First-principles data

formula  case  theory  remark  O 1s XPS binding energy shift (initial-state approximation) referenced to the mean of all O sites in the defect-free film [eV]  O 1s binding energy shift without final-state effects, relative to the same atom in the absence of the defect [eV]
amorphous In-Zn-O with In:Zn = 1:2  O atom (neighbours Zn at 1.99 Å (which has 4 O), Zn at 2.01 Å (4 O), Zn at 2.05 Å (4 O), In at 2.17 Å (5 O); 2.59 Å from the defect) at an O vacancy (charge +2; the missing O was bonded to 1 In and 3 Zn; nearest metals Zn at 1.9 Å, Zn at 2.3 Å, In at 2.3 Å, Zn at 2.6 Å and Zn at 2.9 Å)  r2SCAN  not checked against measurements; a learned potential made the glass; without the cell's charged background, about 0.2 eV higher per unit of positive charge; with the core hole its sign may differ  0.64  0.64
amorphous In-Ga-O with In:Ga = 1:5  O atom (neighbours Ga at 1.82 Å (which has 4 O), Ga at 1.85 Å (4 O), Ga at 1.91 Å (4 O); 2.44 Å from the defect) at an O vacancy (charge +2; the missing O was bonded to 3 Ga; nearest metals Ga at 2.1 Å, Ga at 2.4 Å, Ga at 3.0 Å, Ga at 3.1 Å and Ga at 3.6 Å)  r2SCAN  not checked against measurements; a learned potential made the glass; includes a lasting rearrangement of the glass; without the cell's charged background, about 0.2 eV higher per unit of positive charge; with the core hole its sign may differ  0.65  0.76
non-crystalline In₂O₃  O atom (neighbours In at 2.15 Å (which has 5 O), In at 2.16 Å (6 O), In at 2.18 Å (6 O), In at 2.42 Å (5 O); 2.75 Å from the defect) at an O vacancy (charge 0; the missing O was bonded to 4 In; nearest metals In at 1.8 Å, In at 1.9 Å, In at 2.2 Å, In at 2.9 Å and In at 3.5 Å)  r2SCAN  not checked against measurements; a learned potential made the glass; it may ionize in a larger cell; with the core hole its sign may differ  0.26  0.22
amorphous In-Zn oxide (In:Zn = 2:1)  O atom (bonded to 2 In and 1 Zn; 2.89 Å from the defect) at an O vacancy holding one H (charge +1; as H on metal; the missing O was bonded to 4 In; nearest metals In at 1.9 Å, In at 2.4 Å, In at 2.4 Å, In at 2.8 Å and Zn at 3.5 Å)  r2SCAN  not checked against measurements; a learned potential made the glass; without the cell's charged background, about 0.2 eV higher per unit of positive charge; with the core hole its sign may differ  -0.18  0.00
amorphous In-Ga-Zn oxide (In:Ga:Zn = 3:2:1)  O atom (bonded to 3 In and 1 Ga; 3.81 Å from the defect) at an O vacancy holding two H (charge 0; as two H on metals; the missing O was bonded to 2 In and 1 Ga; nearest metals Ga at 2.0 Å, In at 2.0 Å, In at 2.2 Å, Ga at 3.2 Å and Ga at 3.4 Å)  r2SCAN  not checked against measurements; a learned potential made the glass; with the core hole its sign may differ  -0.23  0.04
amorphous 1:1:4 indium-gallium-zinc oxide  O atom (of a hydroxyl; neighbours Ga at 1.92 Å (which has 5 O), Zn at 2.00 Å (4 O), In at 2.35 Å (6 O); H at 1.008 Å; 1.01 Å from the defect) at interstitial H (charge +1; as a hydroxyl; nearest metals Zn at 2.4 Å, Ga at 2.4 Å, Zn at 2.6 Å, In at 2.7 Å and Ga at 2.8 Å)  r2SCAN  not checked against measurements; a learned potential made the glass; includes a lasting rearrangement of the glass; without the cell's charged background, about 0.2 eV higher per unit of positive charge; with the core hole its sign may differ  1.56  1.69
amorphous Ga-Zn-O with Ga:Zn = 1:2  O atom (bonded to 2 Ga and 1 Zn; to 2 Ga and 2 Zn without the defect; 3.00 Å from the defect) at interstitial H (charge -1; as H on metal; nearest metals Zn at 1.6 Å, Zn at 2.0 Å, Zn at 2.4 Å, Ga at 2.5 Å and Ga at 2.9 Å)  r2SCAN  not checked against measurements; a learned potential made the glass; usually not the lowest form at this charge; includes a lasting rearrangement of the glass; without the cell's charged background, about 0.2 eV higher per unit of positive charge; with the core hole its sign may differ  -0.15  -0.24
non-crystalline Ga₂O₃  O atom (bonded to 3 Ga; 3.62 Å from the defect) at an O vacancy (charge +2; the missing O was bonded to 3 Ga; nearest metals Ga at 2.3 Å, Ga at 2.3 Å, Ga at 2.5 Å, Ga at 3.1 Å and Ga at 3.1 Å)  r2SCAN  not checked against measurements; a learned potential made the glass; without the cell's charged background, about 0.2 eV higher per unit of positive charge; with the core hole its sign may differ  0.45  0.41
amorphous In-Ga oxide (In:Ga = 3:1)  O atom (bonded to 4 In; 3.57 Å from the defect) at interstitial H (charge -1; as a hydroxyl; nearest metals In at 2.5 Å, In at 2.5 Å, In at 2.6 Å, In at 2.8 Å and In at 3.2 Å)  r2SCAN  not checked against measurements; a learned potential made the glass; metals trap two of the electrons, and in HSE06 such forms are almost never as stable as charge +1; includes a lasting rearrangement of the glass; without the cell's charged background, about 0.2 eV higher per unit of positive charge; with the core hole its sign may differ  -0.09  0.03
amorphous 3:1:1 indium-gallium-zinc oxide  O atom (bonded to 2 In and 1 Ga; 2.40 Å from the defect) at an O vacancy with one H 2.9 Å away (charge -1; as H on metal; the missing O was bonded to 2 In, 1 Ga and 1 Zn; the metals nearest to the vacant site are Ga at 1.4 Å, In at 2.0 Å, In at 2.2 Å, Zn at 2.4 Å and Ga at 3.2 Å)  r2SCAN  not checked against measurements; a learned potential made the glass; the structure isn't a minimum in HSE06; it may ionize in a larger cell; metals trap two of the electrons, and in HSE06 such forms are almost never as stable as charge +1; without the cell's charged background, about 0.2 eV higher per unit of positive charge; with the core hole its sign may differ  -0.52  -0.41
amorphous Ga-Zn oxide (Ga:Zn = 2:1)  O atom (bonded to 3 Ga and 1 Zn; to 2 Ga and 1 Zn without the defect; 2.39 Å from the defect) at an O vacancy holding two H (charge 0; as two H on metals; the missing O was bonded to 2 Ga and 2 Zn; nearest metals Zn at 1.7 Å, Ga at 2.0 Å, Ga at 2.2 Å, Zn at 2.4 Å and Zn at 3.5 Å)  r2SCAN  not checked against measurements; a learned potential made the glass; with the core hole its sign may differ  0.33  0.07
amorphous In-Ga-Zn oxide (In:Ga:Zn = 2:1:2)  O atom (bonded to 2 In, 1 Ga and 1 Zn; to 1 In, 1 Ga and 1 Zn without the defect; 2.45 Å from the defect) at an O vacancy holding one H (charge -1; as H on metal; the missing O was bonded to 2 In and 1 Ga; nearest metals Ga at 1.6 Å, In at 1.6 Å, In at 2.8 Å, Ga at 3.2 Å and Zn at 3.5 Å)  r2SCAN  not checked against measurements; a learned potential made the glass; it may ionize in a larger cell; metals trap two of the electrons, and in HSE06 such forms are almost never as stable as charge +1; without the cell's charged background, about 0.2 eV higher per unit of positive charge; with the core hole its sign may differ  0.10  0.29
amorphous 1:4:1 indium-gallium-zinc oxide  O atom (bonded to 3 Ga; 3.98 Å from the defect) at an O vacancy (charge +2; the missing O was bonded to 2 Ga and 1 Zn; nearest metals Ga at 2.1 Å, Ga at 2.4 Å, Ga at 2.8 Å, Ga at 3.0 Å and Zn at 3.2 Å)  r2SCAN  not checked against measurements; a learned potential made the glass; without the cell's charged background, about 0.2 eV higher per unit of positive charge; with the core hole its sign may differ  0.35  0.07
a-InGaZnO₄ (cooling rate 3 K/ps)  O atom (bonded to 1 In, 1 Ga and 1 Zn; 2.79 Å from the defect) at an O vacancy with one H 4.4 Å away (charge +1; as H on metal; the missing O was bonded to 2 Ga and 1 Zn; the metals nearest to the vacant site are Ga at 1.8 Å, Ga at 2.0 Å, Zn at 2.7 Å, Zn at 2.9 Å and Zn at 3.2 Å)  r2SCAN  not checked against measurements; a learned potential made the glass; without the cell's charged background, about 0.2 eV higher per unit of positive charge; with the core hole its sign may differ  -0.21  0.14
amorphous In-Zn oxide (In:Zn = 1:5)  O atom (bonded to 1 In and 3 Zn; 2.93 Å from the defect) at interstitial H (charge +1; as a hydroxyl; nearest metals Zn at 2.4 Å, Zn at 2.4 Å, Zn at 2.6 Å, Zn at 2.6 Å and In at 2.7 Å)  r2SCAN  not checked against measurements; a learned potential made the glass; without the cell's charged background, about 0.2 eV higher per unit of positive charge; with the core hole its sign may differ  0.79  0.04
amorphous In-Zn-O with In:Zn = 5:1  O atom (bonded to 3 In and 1 Zn; 3.37 Å from the defect) at an O vacancy (charge 0; the missing O was bonded to 2 In and 2 Zn; nearest metals In at 1.6 Å, Zn at 1.9 Å, In at 2.2 Å, Zn at 2.7 Å and In at 3.8 Å)  r2SCAN  not checked against measurements; a learned potential made the glass; it may ionize in a larger cell; with the core hole its sign may differ  0.39  0.07